According to DFT (r2SCAN), Ti2Nb6C4AsP3 (space group Cm, monoclinic) has a mean bond length between the Nb site and its 3 nearest neighbours of 2.228 angstrom.